DFT results

r2SCAN meta-GGA gives Be35Sn(CN2)36 (I-42m) a magnetic moment of 0.00 μB/atom.
r2SCAN meta-GGA gives GaMn7N2 (Fm-3m) a magnetic moment of 0.00 μB/atom. Measurements on Mn3.5Ga0.5N (alloy, perovskite, Pm-3m) find a saturation moment per atom of 0.143 μB (0 K).
r2SCAN meta-GGA gives Ni5SbZn2 (Cmmm) a magnetic moment of 0.00 μB/atom.
r2SCAN meta-GGA gives CaGa6Ni (P4/mmm) a magnetic moment of 0.00 μB/atom.
r2SCANh predicts that AsNiO4 (I41md) has a magnetic moment of 0.17 μB/atom.
HSE06 hybrid DFT predicts that CaGa2S4 (calcium thiogallate) (P21/c) has a magnetic moment of 0.00 μB/atom.
r2SCAN meta-GGA gives UCo2 (Fd-3m) a magnetic moment of 0.27 μB/atom.
r2SCAN meta-GGA predicts that AuRbS3 (C2/c) has a magnetic moment of 0.00 μB/atom.
r2SCAN+rVV10 gives Br3FeTh3 (P21/m) a magnetic moment of 0.00 μB/atom.
r2SCAN+rVV10 predicts that Ta2Se (P4/nmm) has a magnetic moment of 0.00 μB/atom.
HSEsol predicts that PbHg7Zn24S32 (Cm) has a magnetic moment of 0.00 μB/atom.
r2SCAN+rVV10 gives Al2O6Se (P42/mnm) a magnetic moment of 0.00 μB/atom.
r2SCAN meta-GGA gives CuLaMg4 (P-62m) a magnetic moment of 0.00 μB/atom.
r2SCAN+rVV10 gives Ba3CdO (I4/mcm) a magnetic moment of 0.00 μB/atom.
r2SCAN meta-GGA gives Ag5In3Sr2 (Ibam) a magnetic moment of 0.00 μB/atom.
r2SCANh gives Al7Ga16In8LaO48 (C2) a magnetic moment of 0.00 μB/atom.
r2SCAN+U predicts that BF5Mn (C2/c) has a magnetic moment of 0.00 μB/atom.
r2SCAN+rVV10 predicts that FeGe2Mn3 (Amm2) has a magnetic moment of 0.00 μB/atom.
HSE06 hybrid DFT predicts that Al15O48RuW8 (P312) (remark: the magnetic order is undecided) has a magnetic moment of 0.01 μB/atom.
r2SCAN meta-GGA predicts that CuHf2Si2 (C2/m) has a magnetic moment of 0.00 μB/atom.
DFT (PBEsol) gives AlB4Ti3 (P-6m2) a magnetic moment of 0.00 μB/atom.
r2SCAN meta-GGA predicts that Cd2SeTe3Zn2 (Cmm2) has a magnetic moment of 0.00 μB/atom.
r2SCAN meta-GGA gives Ce3I3Si (I4132) (remark: the magnetic order is undecided) a magnetic moment of 0.00 μB/atom.
r2SCAN meta-GGA gives NbPt2Zn (P4/mmm) a magnetic moment of 0.00 μB/atom.